[r²SCAN+SOC] MgRh2Ga in Fm-3m: density of states N(E) averaged over approximately EF ± 0.2 eV = 0.276 states/eV per atom, average band velocity magnitude at EF = 8.101 10⁵ m/s